Calculated properties

formula & system & method & remark & result \\
\hline
amorphous SiN:H containing 20 at.% hydrogen (modeled as Si$_{44}$N$_{62}$H$_{26}$) & reaction Si-H + CH3OH → Si-OCH3 + H2 of one molecule with one Si-H bond, scissile bond 1.48 Å, one site picked for a low-lying TS, Si reaction center bound to 1 H and 3 N, departing H bound to 1 Si & transition-state theory on r2SCAN+rVV10 & not checked against measurements; the glass is a bond-switching model; no tunnelling or back reaction & log10 prefactor (s⁻¹, incl. ZPE term, 25 °C) 13.4; log10 of the first-order rate constant in s⁻¹ at 400 °C for a molecule adjacent to the bond 1.0; log₁₀ k$_{eff}$ (effective rate per bond in s⁻¹, equilibrium with 1 bar gas, 400 °C) 0.0; log10 prefactor (s⁻¹, incl. ZPE term, 400 °C) 12.3; log10 of the first-order rate constant in s⁻¹ at 900 °C for a molecule adjacent to the bond 5.5; log₁₀ k$_{eff}$ (effective rate per bond in s⁻¹, equilibrium with 1 bar gas, 900 °C) 2.3 \\
hydrogenated amorphous silicon carbide (SiC:H) with 42% H (modelled as Si40C44H60) & reaction Si-CH3 + NH3 → Si-NH2 + CH4 of one molecule with one Si-CH3 bond, at one 1.86 Å bond picked for a low product, with the attacked Si bonded to 4 C, and the leaving C to 3 H and 1 Si at angles of 107°, 113° and 114° to the bond & transition-state theory on r2SCAN+rVV10 & not checked against measurements; the glass is a bond-switching model; no tunnelling or back reaction & log10 prefactor (s⁻¹, incl. ZPE term, 900 °C) 12.6 \\
amorphous phase of Al$_3$O$_3$N & reaction Al-O + H2O → Al-OH + H-O of one molecule with one Al-O bond, for a single 1.85 Å bond selected for its low transition-state energy, attacked Al coordinated by 4 O and 1 N, leaving O by 3 Al at 132° and 139° to that bond & transition-state theory on r2SCAN+rVV10 & not checked against measurements; a learned potential made the glass; other bonds change too; includes the molecule's move from another atom, where it may react more easily; rough, as the saddle's unstable mode wasn't resolved; a higher saddle may lie on the way; no tunnelling or back reaction & log10 prefactor (s⁻¹, incl. ZPE term, 25 °C) 14.3; log10 prefactor (s⁻¹, incl. ZPE term, 400 °C) 13.4; log10 prefactor (s⁻¹, incl. ZPE term, 900 °C) 13.1 \\
hydrogenated amorphous silicon carbonitride (a-SiCN:H, 39 at.% H, Si$_{36}$N$_{22}$C$_{28}$H$_{54}$ cell) & reaction Si-C + HF → Si-F + H-C of one molecule with one Si-C bond, attack at Si with 1 N and 3 C nearest neighbors, breaking a typical 1.91 Å bond to C, which has 4 Si neighbors and bond angles of 99°, 102° and 108° with that bond & transition-state theory on r2SCAN+rVV10 & not checked against measurements; the glass is a bond-switching model; no tunnelling or back reaction & log10 prefactor (s⁻¹, incl. ZPE term, 25 °C) 14.1; log10 of the first-order rate constant in s⁻¹ at 400 °C for a molecule adjacent to the bond -2.0; log₁₀ k$_{eff}$ (effective rate per bond in s⁻¹, equilibrium with 1 bar gas, 400 °C) -6.2; log10 prefactor (s⁻¹, incl. ZPE term, 400 °C) 13.2; log10 of the first-order rate constant in s⁻¹ at 900 °C for a molecule adjacent to the bond 4.2; log₁₀ k$_{eff}$ (effective rate per bond in s⁻¹, equilibrium with 1 bar gas, 900 °C) -1.0 \\
amorphous phase of SiO$_2$ & reaction Si-O + CH3OH → Si-OCH3 + H-O of one molecule with one Si-O bond, attack on the Si of an SiO4 unit at one 1.64 Å bond chosen for a low saddle point, leaving O shared by 2 Si with a bridging angle of 128° & transition-state theory on r2SCAN+rVV10 & not checked against measurements; a learned potential made the glass; no tunnelling or back reaction & log10 prefactor (s⁻¹, incl. ZPE term, 900 °C) 13.2 \\
hydrogenated amorphous silicon, with 10% H (modelled as H12Si108) & reaction Si-Si + NH3 → Si-NH2 + H-Si of one molecule with one Si-Si bond, at one 2.37 Å bond picked as typical, with the attacked Si bonded to 4 Si, and the leaving Si to 4 Si at angles of 90°, 96° and 116° to the bond & transition-state theory on r2SCAN+rVV10 & not checked against measurements; a learned potential made the glass; other bonds change too; the highest of 2 saddles; includes the molecule's move from another atom, where it may react more easily; no tunnelling or back reaction & log10 prefactor (s⁻¹, incl. ZPE term, 25 °C) 12.7; log10 of the first-order rate constant in s⁻¹ at 400 °C for a molecule adjacent to the bond 6.7; log10 prefactor (s⁻¹, incl. ZPE term, 400 °C) 12.7; log10 of the first-order rate constant in s⁻¹ at 900 °C for a molecule adjacent to the bond 9.2; log10 prefactor (s⁻¹, incl. ZPE term, 900 °C) 12.7 \\
amorphous SiO_x network with stoichiometry x = 1.75 (represented by Si$_{40}$O$_{70}$) & reaction Si-O + NH3 → Si-NH2 + H-O of one molecule with one Si-O bond, scission of a representative 1.61 Å bond, with 4 O around the attacked silicon and 2 Si subtending 142° at the leaving oxygen & transition-state theory on r2SCAN+rVV10 & not checked against measurements; the glass is a bond-switching model; other bonds change too; includes the molecule's move from another atom, where it may react more easily; rough, as the saddle's unstable mode wasn't resolved; no tunnelling or back reaction & log10 prefactor (s⁻¹, incl. ZPE term, 25 °C) 14.2; log10 of the first-order rate constant in s⁻¹ at 400 °C for a molecule adjacent to the bond -3.0; log10 prefactor (s⁻¹, incl. ZPE term, 400 °C) 13.2; log10 of the first-order rate constant in s⁻¹ at 900 °C for a molecule adjacent to the bond 3.6; log10 prefactor (s⁻¹, incl. ZPE term, 900 °C) 12.9 \\
phosphosilicate glass (P/Si molar ratio 0.125, simulated as Si$_{32}$P$_4$O$_{74}$) & reaction P=O + H2O → P(OH)-OH of one molecule with one P=O bond, for a typical P=O bond of 1.45 Å, d(P–O) = 1.45, 1.57, 1.57, 1.58 Å at the attacked P, doubly bonded O coordinated to 1 P & transition-state theory on r2SCAN+rVV10 & not checked against measurements; the glass is a bond-switching model; no tunnelling or back reaction & log10 prefactor (s⁻¹, incl. ZPE term, 25 °C) 14.1; log10 of the first-order rate constant in s⁻¹ at 400 °C for a molecule adjacent to the bond 1.2; log₁₀ k$_{eff}$ (effective rate per bond in s⁻¹, equilibrium with 1 bar gas, 400 °C) -3.0; log10 prefactor (s⁻¹, incl. ZPE term, 400 °C) 13.1; log10 of the first-order rate constant in s⁻¹ at 900 °C for a molecule adjacent to the bond 5.9; log₁₀ k$_{eff}$ (effective rate per bond in s⁻¹, equilibrium with 1 bar gas, 900 °C) 0.6 \\
amorphous phase of Si$_4$O$_5$N$_2$ & reaction Si-N + HF → Si-F + H-N of one molecule with one Si-N bond, single representative site, d(Si–N) = 1.73 Å, attacked Si coordination: 2 O + 2 N, leaving N coordination: 3 Si, ∠Si–N–Si = 107° and 129° to the breaking bond & transition-state theory on r2SCAN+rVV10 & not checked against measurements; a learned potential made the glass; the attacked bond doesn't fully break; no tunnelling or back reaction & log10 prefactor (s⁻¹, incl. ZPE term, 25 °C) 13.4; log10 of the first-order rate constant in s⁻¹ at 400 °C for a molecule adjacent to the bond 2.7; log₁₀ k$_{eff}$ (effective rate per bond in s⁻¹, equilibrium with 1 bar gas, 400 °C) -1.0; log10 prefactor (s⁻¹, incl. ZPE term, 400 °C) 12.6; log10 of the first-order rate constant in s⁻¹ at 900 °C for a molecule adjacent to the bond 6.6; log₁₀ k$_{eff}$ (effective rate per bond in s⁻¹, equilibrium with 1 bar gas, 900 °C) 1.8 \\
porous organosilicate glass (SiCOH) with two methyl groups to three Si (modelled as Si27C18O45H54) & reaction Si-CH3 + H2 → Si-H + CH4 of one molecule with one Si-CH3 bond, at one 1.84 Å bond picked as typical, with the attacked Si bonded to 3 O and 1 C, and the leaving C to 3 H and 1 Si at angles of 111°, 111° and 111° to the bond & transition-state theory on r2SCAN+rVV10 & not checked against measurements; the glass is a bond-switching model; other bonds change too; no tunnelling or back reaction & log10 prefactor (s⁻¹, incl. ZPE term, 900 °C) 9.8 \\
amorphous SiBCN containing 8 atomic percent hydrogen (modeled as Si$_{28}$B$_{24}$N$_{54}$C$_8$H$_{10}$) & reaction B-N + H2 → B-H + H-N of one molecule with one B-N bond, at one 1.44 Å bond picked for a low product, with the attacked B bonded to 2 N and 1 C, and the leaving N to 1 H and 2 B at angles of 104° and 114° to the bond & transition-state theory on r2SCAN+rVV10 & not checked against measurements; the glass is a bond-switching model; a higher saddle may lie on the way; no tunnelling or back reaction & log10 prefactor (s⁻¹, incl. ZPE term, 25 °C) 11.4; log10 prefactor (s⁻¹, incl. ZPE term, 400 °C) 11.6; log10 prefactor (s⁻¹, incl. ZPE term, 900 °C) 11.5 \\
a-SiOC (9 at.% C, H-free, Si$_{42}$C$_{10}$O$_{64}$ supercell) & reaction Si-C + NH3 → Si-NH2 + H-C of one molecule with one Si-C bond, attack at Si with 3 O and 1 C nearest neighbors, breaking a typical 1.97 Å bond to C, which has 4 Si neighbors and bond angles of 100°, 110° and 111° with that bond & transition-state theory on r2SCAN+rVV10 & not checked against measurements; the glass is a bond-switching model; other bonds change too; includes the molecule's move from another atom, where it may react more easily; rough, as the saddle's unstable mode wasn't resolved; no tunnelling or back reaction & log10 prefactor (s⁻¹, incl. ZPE term, 25 °C) 12.3; log10 of the first-order rate constant in s⁻¹ at 400 °C for a molecule adjacent to the bond -2.1; log10 prefactor (s⁻¹, incl. ZPE term, 400 °C) 12.4; log10 of the first-order rate constant in s⁻¹ at 900 °C for a molecule adjacent to the bond 4.1; log10 prefactor (s⁻¹, incl. ZPE term, 900 °C) 12.4 \\
organosilicate glass (SiCOH) with CH2 as a quarter of its bridges (modelled as Si32C16O48H32) & reaction Si-O + H2O → Si-OH + H-O of one molecule with one Si-O bond, at one 1.63 Å bond picked as typical, with the attacked Si bonded to 4 O, and the leaving O to 2 Si at an angle of 144° to the bond & transition-state theory on r2SCAN+rVV10 & not checked against measurements; the glass is a bond-switching model; rough, as the saddle's unstable mode wasn't resolved; no tunnelling or back reaction & log10 prefactor (s⁻¹, incl. ZPE term, 900 °C) 10.4 \\
amorphous phase of CaMgSi$_2$O$_6$ & reaction Ca-O + H2O → Ca-OH + H-O of one molecule with one Ca-O bond, at one 2.24 Å bond picked for a low transition state, with the attacked Ca bonded to 5 O, and the leaving O to 1 Si, 1 Mg and 1 Ca at angles of 99° and 107° to the bond & transition-state theory on r2SCAN+rVV10 & not checked against measurements; a learned potential made the glass; other bonds change too; the attacked bond doesn't fully break; no tunnelling or back reaction & log10 prefactor (s⁻¹, incl. ZPE term, 25 °C) 13.9; log10 prefactor (s⁻¹, incl. ZPE term, 400 °C) 13.4; log10 prefactor (s⁻¹, incl. ZPE term, 900 °C) 13.3 \\
organosilicate glass (SiCOH) with one methyl group to three Si (modelled as Si30C10O55H30) & reaction Si-O + HF → Si-F + H-O of one molecule with one Si-O bond, at one 1.63 Å bond picked for a low product, with the attacked Si bonded to 3 O and 1 C, and the leaving O to 2 Si at an angle of 151° to the bond & transition-state theory on r2SCAN+rVV10 & not checked against measurements; the glass is a bond-switching model; no tunnelling or back reaction & log10 prefactor (s⁻¹, incl. ZPE term, 25 °C) 13.8; log10 of the first-order rate constant in s⁻¹ at 400 °C for a molecule adjacent to the bond 7.0; log₁₀ k$_{eff}$ (effective rate per bond in s⁻¹, equilibrium with 1 bar gas, 400 °C) 0.3; log10 prefactor (s⁻¹, incl. ZPE term, 400 °C) 13.1; log10 of the first-order rate constant in s⁻¹ at 900 °C for a molecule adjacent to the bond 9.3; log₁₀ k$_{eff}$ (effective rate per bond in s⁻¹, equilibrium with 1 bar gas, 900 °C) 2.5 \\
SiO$_2$ (amorphous, Si:OH = 6:1, model formula Si$_{36}$O$_{75}$H$_6$) & reaction Si-O + HCl → Si-Cl + H-O of one molecule with one Si-O bond, scission of a representative 1.59 Å bond, with 4 O around the attacked silicon and 2 Si subtending 172° at the leaving oxygen & transition-state theory on r2SCAN+rVV10 & not checked against measurements; the glass is a bond-switching model; the attacked bond doesn't fully break; no tunnelling or back reaction & log10 prefactor (s⁻¹, incl. ZPE term, 25 °C) 11.3; log10 of the first-order rate constant in s⁻¹ at 400 °C for a molecule adjacent to the bond 1.1; log₁₀ k$_{eff}$ (effective rate per bond in s⁻¹, equilibrium with 1 bar gas, 400 °C) -7.4; log10 prefactor (s⁻¹, incl. ZPE term, 400 °C) 11.8; log10 of the first-order rate constant in s⁻¹ at 900 °C for a molecule adjacent to the bond 5.8; log₁₀ k$_{eff}$ (effective rate per bond in s⁻¹, equilibrium with 1 bar gas, 900 °C) -2.0 \\
amorphous SiOCN containing 11 atomic percent hydrogen (modeled as Si$_{40}$O$_{40}$N$_{18}$C$_{10}$H$_{14}$) & reaction Si-O + H2O → Si-OH + H-O of one molecule with one Si-O bond, at one Si–O–Si linkage of 134°, 1.65 Å breaking bond selected for a low-energy saddle point, target Si bonded to 2 O and 2 N, leaving O to 2 Si & transition-state theory on r2SCAN+rVV10 & not checked against measurements; the glass is a bond-switching model; no tunnelling or back reaction & log10 prefactor (s⁻¹, incl. ZPE term, 25 °C) 12.8; log10 of the first-order rate constant in s⁻¹ at 400 °C for a molecule adjacent to the bond 5.2; log₁₀ k$_{eff}$ (effective rate per bond in s⁻¹, equilibrium with 1 bar gas, 400 °C) 2.9; log10 prefactor (s⁻¹, incl. ZPE term, 400 °C) 11.8; log10 of the first-order rate constant in s⁻¹ at 900 °C for a molecule adjacent to the bond 7.7; log₁₀ k$_{eff}$ (effective rate per bond in s⁻¹, equilibrium with 1 bar gas, 900 °C) 3.8 \\
amorphous phase of Ta$_2$O$_5$ & reaction Ta-O + HF → Ta-F + H-O of one molecule with one Ta-O bond, for one 2.01 Å Ta–O bond chosen for its low-energy transition state, attacked Ta coordinated by 5 O, leaving O by 3 Ta, Ta–O–Ta angles 100° and 141° to that bond & transition-state theory on r2SCAN+rVV10 & not checked against measurements; a learned potential made the glass; the attacked bond doesn't fully break; no tunnelling or back reaction & log10 prefactor (s⁻¹, incl. ZPE term, 25 °C) 13.4; log10 prefactor (s⁻¹, incl. ZPE term, 400 °C) 13.0; log10 prefactor (s⁻¹, incl. ZPE term, 900 °C) 12.9 \\
amorphous phase of Si$_2$N$_2$O & reaction Si-N + NH3 → Si-NH2 + H-N of one molecule with one Si-N bond, for one 1.79 Å Si–N bond chosen for its low-energy transition state, attacked Si coordinated by 4 N, leaving N by 3 Si, Si–N–Si angles 93° and 156° to that bond & transition-state theory on r2SCAN+rVV10 & not checked against measurements; a learned potential made the glass; no tunnelling or back reaction & log10 prefactor (s⁻¹, incl. ZPE term, 900 °C) 13.2 \\
BPSG (Si$_{28}$B$_6$P$_4$O$_{75}$ model, Si:B:P = 14:3:2) & reaction B-O + HCl → B-Cl + H-O of one molecule with one B-O bond, single site picked for low TS energy, d(B–O) = 1.37 Å, attacked B coordination 3 O, leaving O coordination 1 B + 1 Si, ∠B–O–Si = 127° & transition-state theory on r2SCAN+rVV10 & not checked against measurements; the glass is a bond-switching model; the attacked bond doesn't fully break; no tunnelling or back reaction & log10 prefactor (s⁻¹, incl. ZPE term, 900 °C) 12.8 \\
amorphous phase of GeS$_2$ & reaction Ge-S + H2O → Ge-OH + H-S of one molecule with one Ge-S bond, scission of a representative 2.26 Å bond, with 4 S around the attacked germanium and 2 Ge subtending 82° at the leaving sulfur & transition-state theory on r2SCAN+rVV10 & not checked against measurements; a learned potential made the glass; no tunnelling or back reaction & log10 prefactor (s⁻¹, incl. ZPE term, 900 °C) 11.9 \\
Si$_{30}$B$_8$O$_{72}$ model of borosilicate glass with four B for every 15 Si & reaction Si-O + HF → Si-F + H-O of one molecule with one Si-O bond, attack on the Si of an SiO4 unit at one 1.62 Å bond chosen for a low saddle point, leaving O shared by 2 Si with a bridging angle of 130° & transition-state theory on r2SCAN+rVV10 & not checked against measurements; the glass is a bond-switching model; the attacked bond doesn't fully break; no tunnelling or back reaction & log10 prefactor (s⁻¹, incl. ZPE term, 25 °C) 13.5; log10 of the first-order rate constant in s⁻¹ at 400 °C for a molecule adjacent to the bond 4.7; log₁₀ k$_{eff}$ (effective rate per bond in s⁻¹, equilibrium with 1 bar gas, 400 °C) 1.2; log10 prefactor (s⁻¹, incl. ZPE term, 400 °C) 12.8; log10 of the first-order rate constant in s⁻¹ at 900 °C for a molecule adjacent to the bond 7.9; log₁₀ k$_{eff}$ (effective rate per bond in s⁻¹, equilibrium with 1 bar gas, 900 °C) 3.0 \\
hydrogenated amorphous silicon carbonitride (a-SiCN:H, 21 at.% H, Si$_{46}$N$_{32}$C$_{26}$H$_{28}$ cell) & reaction Si-C + H2O → Si-OH + H-C of one molecule with one Si-C bond, at one 1.92 Å bond picked for a low transition state, with the attacked Si bonded to 1 H, 1 N and 2 C, and the leaving C to 1 H and 3 Si at angles of 97°, 112° and 133° to the bond & transition-state theory on r2SCAN+rVV10 & not checked against measurements; the glass is a bond-switching model; other bonds change too; no tunnelling or back reaction & log10 prefactor (s⁻¹, incl. ZPE term, 25 °C) 12.6; log10 prefactor (s⁻¹, incl. ZPE term, 400 °C) 12.5; log10 prefactor (s⁻¹, incl. ZPE term, 900 °C) 12.5 \\
amorphous phase of Hf$_2$Si$_2$O$_5$N$_2$ & reaction Si-N + H2O → Si-OH + H-N of one molecule with one Si-N bond, at one 1.78 Å bond picked for a low transition state and for a low product, with the attacked Si bonded to 3 O and 1 N, and the leaving N to 3 Si at angles of 116° and 120° to the bond & transition-state theory on r2SCAN+rVV10 & not checked against measurements; a learned potential made the glass; rough, as the saddle's unstable mode wasn't resolved; no tunnelling or back reaction & log10 prefactor (s⁻¹, incl. ZPE term, 25 °C) 13.9; log10 prefactor (s⁻¹, incl. ZPE term, 400 °C) 13.3; log10 prefactor (s⁻¹, incl. ZPE term, 900 °C) 13.2 \\
a-C:H (36 at.% H, C$_{96}$H$_{54}$) & reaction C=C + H2O → C(OH)-CH of one molecule with one C=C bond, at one 1.35 Å bond picked for a low transition state, with the attacked C bonded to 3 C, and the double bond's other C to 3 C at angles of 109° and 115° to the bond & transition-state theory on r2SCAN+rVV10 & not checked against measurements; the glass is a bond-switching model; no tunnelling or back reaction & log10 prefactor (s⁻¹, incl. ZPE term, 900 °C) 13.1 \\
amorphous phase of GeO$_2$ & reaction Ge-O + H2O → Ge-OH + H-O of one molecule with one Ge-O bond, one site selected for a low-lying transition state and product, d(Ge–O) = 1.77 Å, ∠Ge–O–Ge = 114°, attacked Ge with 4 O neighbors, leaving O with 2 Ge & transition-state theory on r2SCAN+rVV10 & not checked against measurements; a learned potential made the glass; no tunnelling or back reaction & log10 prefactor (s⁻¹, incl. ZPE term, 25 °C) 14.9; log10 of the first-order rate constant in s⁻¹ at 400 °C for a molecule adjacent to the bond 10.0; log₁₀ k$_{eff}$ (effective rate per bond in s⁻¹, equilibrium with 1 bar gas, 400 °C) 5.7; log10 prefactor (s⁻¹, incl. ZPE term, 400 °C) 14.0; log10 of the first-order rate constant in s⁻¹ at 900 °C for a molecule adjacent to the bond 11.4; log₁₀ k$_{eff}$ (effective rate per bond in s⁻¹, equilibrium with 1 bar gas, 900 °C) 5.4 \\
amorphous Sc2O3 & reaction Sc-O + H2O → Sc-OH + H-O of one molecule with one Sc-O bond, at one 2.02 Å bond picked for a low transition state, with the attacked Sc bonded to 6 O, and the leaving O to 3 Sc at angles of 98° and 123° to the bond & transition-state theory on r2SCAN+rVV10 & not checked against measurements; a learned potential made the glass; other bonds change too; the attacked bond doesn't fully break; no tunnelling or back reaction & log10 prefactor (s⁻¹, incl. ZPE term, 25 °C) 13.2; log10 prefactor (s⁻¹, incl. ZPE term, 400 °C) 13.1; log10 prefactor (s⁻¹, incl. ZPE term, 900 °C) 13.0 \\
amorphous phase of HfSiO$_4$ & reaction Hf-O + H2 → Hf-H + H-O of one molecule with one Hf-O bond, for one 2.1 Å Hf–O bond chosen for its low-energy transition state, attacked Hf coordinated by 5 O, leaving O by 3 Hf, Hf–O–Hf angles 97° and 108° to that bond & transition-state theory on r2SCAN+rVV10 & not checked against measurements; a learned potential made the glass; rough, as the saddle's unstable mode wasn't resolved; the attacked bond doesn't fully break; no tunnelling or back reaction & log10 prefactor (s⁻¹, incl. ZPE term, 25 °C) 12.1; log10 prefactor (s⁻¹, incl. ZPE term, 400 °C) 11.9; log10 prefactor (s⁻¹, incl. ZPE term, 900 °C) 11.7 \\
amorphous phase of ZrSiO$_4$ & reaction Zr-O + H2O → Zr-OH + H-O of one molecule with one Zr-O bond, one representative site: d(Zr–O) = 1.99 Å, ∠Zr–O–Si = 160°, attacked Zr neighbors 8 O, leaving O neighbors 1 Si + 1 Zr & transition-state theory on r2SCAN+rVV10 & not checked against measurements; a learned potential made the glass; other bonds change too; includes the molecule's move from another atom, where it may react more easily; rough, as the saddle's unstable mode wasn't resolved; the attacked bond doesn't fully break; a higher saddle may lie on the way; no tunnelling or back reaction & log10 prefactor (s⁻¹, incl. ZPE term, 25 °C) 12.6; log10 prefactor (s⁻¹, incl. ZPE term, 400 °C) 12.8; log10 prefactor (s⁻¹, incl. ZPE term, 900 °C) 13.0 \\
SiN:H (Si-rich, amorphous, H content 13 at.%, model Si$_{52}$N$_{56}$H$_{16}$) & reaction Si-Si + HF → Si-F + H-Si of one molecule with one Si-Si bond, at one 2.44 Å bond picked for a low product, with the attacked Si bonded to 3 N and 1 Si, and the leaving Si to 3 N and 1 Si at angles of 90°, 114° and 119° to the bond & transition-state theory on r2SCAN+rVV10 & not checked against measurements; the glass is a bond-switching model; the highest of 2 saddles; a higher saddle may lie on the way; no tunnelling or back reaction & log10 prefactor (s⁻¹, incl. ZPE term, 25 °C) 14.2; log10 of the first-order rate constant in s⁻¹ at 400 °C for a molecule adjacent to the bond 10.0; log₁₀ k$_{eff}$ (effective rate per bond in s⁻¹, equilibrium with 1 bar gas, 400 °C) -3.7; log10 prefactor (s⁻¹, incl. ZPE term, 400 °C) 13.8; log10 of the first-order rate constant in s⁻¹ at 900 °C for a molecule adjacent to the bond 11.5; log₁₀ k$_{eff}$ (effective rate per bond in s⁻¹, equilibrium with 1 bar gas, 900 °C) 0.4 \\
7 at.% F-doped silica glass (SiOF) modeled as Si$_{36}$F$_8$O$_{68}$ & reaction Si-F + HCl → Si-Cl + HF of one molecule with one Si-F bond, for one typical Si–F bond of length 1.57 Å, with Si bound to 1 F and 3 O and the departing F bound to 1 Si & transition-state theory on r2SCAN+rVV10 & not checked against measurements; the glass is a bond-switching model; no tunnelling or back reaction & log10 prefactor (s⁻¹, incl. ZPE term, 900 °C) 11.1 \\
amorphous phase of MgAl$_2$O$_4$ & reaction Al-O + H2O → Al-OH + H-O of one molecule with one Al-O bond, attack on Al in one AlO6 unit, breaking a representative 1.91 Å bond to O with 3 Al and 1 Mg neighbors at 91°, 95° and 166° to that bond & transition-state theory on r2SCAN+rVV10 & not checked against measurements; a learned potential made the glass; other bonds change too; includes the molecule's move from another atom, where it may react more easily; no tunnelling or back reaction & log10 prefactor (s⁻¹, incl. ZPE term, 25 °C) 13.5; log10 prefactor (s⁻¹, incl. ZPE term, 400 °C) 13.3; log10 prefactor (s⁻¹, incl. ZPE term, 900 °C) 13.3 \\